Computed values

cubic Mo (molybdenum) [Im-3m, No. 229], freestanding 2.9-nm-thick (110)-oriented thin film, thickness: 13 atomic layers, top-side adsorbate: ordered H at 7.1 atoms/nm², temperature: 300 K, transport direction: [001] / PBEsol on rescaled r2SCAN geometries (remark: not checked against measurements) / ballistic conductance per width 43.0 G₀/nm / ballistic conductance per cross-sectional area 1.16 ×10¹⁵ S/m² / ratio to the bulk's ballistic conductance per area 0.883 / ratio to the bulk's conductivity (at the same constant relaxation time) 0.728 / ratio to the clean film's ballistic conductance (along the same crystal direction) 0.866
cubic NiAl (nickel monoaluminide) [Pm-3m, No. 221], freestanding 1.29-nm-thick (100)-oriented thin film, 9-atomic-layer slab, Al termination on both surfaces, ordered O overlayer adsorbed on the upper one at a coverage of 6.1 atoms/nm², 300 K, current ∥ [011] / DFT-r2SCAN (remark: not checked against measurements) / ballistic conductance per width (Fermi level shifted by -0.2 eV) 13.6 G₀/nm / ballistic conductance per width (Fermi level shifted by -0.1 eV) 13.9 G₀/nm / ballistic conductance per width (Fermi level shifted by +0.1 eV) 14.0 G₀/nm / ballistic conductance per width (Fermi level shifted by +0.2 eV) 14.6 G₀/nm
cubic Ir (iridium) [Fm-3m, No. 225], freestanding 1.11-nm-thick (111)-oriented thin film, at 300 K, for charge transport in the [1-21] direction in a slab of 5 atomic planes / RPBE on rescaled r2SCAN geometries (remark: not checked against measurements) / ballistic conductance per width (Fermi level shifted by -0.2 eV) 25.7 G₀/nm / ballistic conductance per width (Fermi level shifted by -0.1 eV) 26.5 G₀/nm / ballistic conductance per width (Fermi level shifted by +0.1 eV) 24.8 G₀/nm / ballistic conductance per width (Fermi level shifted by +0.2 eV) 22.8 G₀/nm
cubic Ta (tantalum) [Im-3m, No. 229], freestanding 1.82-nm-thick (100)-oriented thin film, at 300 K, for charge transport in the [011] direction in a slab of 11 atomic planes / PBEsol on rescaled r2SCAN geometries (remark: not checked against measurements) / ballistic conductance per width 27.1 G₀/nm / ballistic conductance per cross-sectional area 1.16 ×10¹⁵ S/m² / ratio to the bulk's ballistic conductance per area 0.649 / ratio to the bulk's conductivity (at the same constant relaxation time) 0.541